Crystal; Case; Functional; Remark; Result
clean NiAl(110); "surface Ni atom (bonded to 6 Al and 4 Ni, and to C of the adsorbate; level with the adsorbate-free surface's top heavy atom) beside reacted COS (split into CO (on Ni) and S (on Al and Ni)), θ = 1.08 nm⁻²"; RPBE ΔSCF on r2SCAN+rVV10 geometries; "its lab check passed, but had no case like this; other products may be lower"; "nickel 2p3/2 electron binding energy below the Fermi level after calibration against a single experimental peak 853.72 eV; Ni 2p3/2 binding energy shift relative to the substrate peak 0.84 eV"
bare NiSi(010), in the setting Pnma, whose b is the shortest axis; "surface Ni atom (bonded to 4 Si, and to Se of the adsorbate; 0.2 Å above the adsorbate-free surface's top heavy atom) beside intact adsorbed H2Se, coverage 0.89 per nm²"; PBEsol ΔSCF on r2SCAN+rVV10 geometries; "its lab check passed, but had no case like this; the thin slab distorts; the surface is metastable, as it has a lower form; its calibration, in a metal, may not carry over; at best metastable, as a reacted form is lower"; nickel 2p3/2 electron binding energy below the Fermi level after calibration against a single experimental peak 853.00 eV